DFT results

## Mo3Ni (Pm-3m)
EAM (force field) results
shear modulus (VRH average): 29.96 GPa
VRH Young's modulus: 82.11 GPa
C11: 118.6 GPa
C12: 99.12 GPa
C44: 60.67 GPa
Poisson's ratio from the Hill-averaged bulk and shear moduli: 0.370

## Ba2BiVO6 (I4/m)
PET-OMat-S (machine-learned potential) results
shear modulus (VRH average): 43.34 GPa
VRH Young's modulus: 116.5 GPa
C11: 189.7 GPa
C12: 92.58 GPa
C13: 84.28 GPa
C33: 222.9 GPa